{"formula": "CsCuSe2", "sg": "Cmcm", "xc": "GGA-PBEsol", "conduction-band effective mass [m_0]": 0.49}
{"formula": "vacancy-ordered double perovskite cesium hexachlorostannate(IV)", "sg": "Fm3̄m", "case": "(001) plane strained biaxially by +1.2%", "xc": "GGA-PBEsol", "E(ε) − E(0) [meV atom⁻¹]": 0.475, "mean in-plane stress σ_∥ (positive = tensile) [GPa]": 0.198}
{"formula": "Y₂Sc₃N₅", "sg": "Immm", "xc": "GGA-PBEsol", "volume [A^3/atom]": 12.5}
{"formula": "GeSi₃O₈", "sg": "C2/m", "case": "(100) plane strained biaxially by -0.75%", "xc": "DFT-LDA", "conduction-band effective mass [m_0]": 0.53}